First-principles data

Within PBEsol, a neutral vacant In site (Va_In) (4-fold site) in tetragonal indium monotelluride [I4/mcm] (32-atom cell) is found to have an average outward movement of the atoms coordinating the defect site of 0.128 Å and a largest host-atom relaxation distance of 0.475 Å.
Within MS2, NaCl-type hafnium carbide is found to have a volume of 12.3 Å3/atom.
Within PBE0@PBE, α-aluminum hydride(112̄0) (6.7 Å film) is found to have an EA of 3.53 eV.
orthorhombic HfPtGe₂(1 0 0) [Pmn2₁] (7.6 Å film) was studied in PBEsol, where its mean distance to the closest neighbouring atom equals 2.595 Å, its slab thickness between the outermost nuclei equals 6.090 Å and its shortest interatomic contact equals 2.419 Å.
Within r2SCAN, a neutral vacant Ti site (Va_Ti) (site 2 of 3) in monoclinic Ti₃IrSi₄ [Pm] (32-atom cell) is found to have a DOS within ~0.4 eV of EF of 0.471 states/eV per atom.
monoclinic magnesium metasilicate(1 0 0) [C2/m] (6.3 Å film) was studied in PBE, where its calculated band gap equals 4.81 eV. Experiment gives bulk MgSiO3 (enstatite, Pbca) a band gap of 8.8 eV (300 K, normal-incidence specular reflectance).
trigonal CdMnTe₂(112̄0) [P3m1] (9.0 Å film) was studied in HSE06 (remark: not the ground state), where its valence band maximum below the vacuum level equals 5.52 eV.
Within PET-MAD-S 1.6 (machine-learned potential), a neutral Mo-on-W antisite in WMoN2 [P63/mmc] (32-atom cell, from the pure elements) is found to have an E_f of -0.59 eV.